Compound	System	Functional	Remark	q_Bader of the reacting C atom at the transition state [e]	q_Bader of the reacting H atom at the transition state [e]
pristine Ru(10-10)	reaction Ru(EtCp)2 → C14H17Ru* + H* (by C-H scission; Ru(EtCp)2 = bis(ethylcyclopentadienyl)ruthenium) at a full inhibitor layer of aniline (bound by aniline → C6H6N* + ½ H2; 3.3 per nm²), less one molecule per cell,, simulation cell cross-section 0.92 nm²	r2SCAN+rVV10	r2SCAN+rVV10's magnetism here may be an artefact	-0.27	-0.03